Computed values

2H-tungsten diselenide, fluorine atom occupying a selenium lattice site (F_{Se}) by DD-RSH-CAM → nearest-neighbour F–W distance, charge state +1 2.21 Å, off-center displacement of F (charge state +1) 0.50 Å, nearest-neighbour F–W distance, charge state 0 2.14 Å, off-center displacement of F (charge state 0) 0.51 Å, nearest-neighbour F–W distance, charge state -1 2.12 Å, off-center displacement of F (charge state -1) 0.61 Å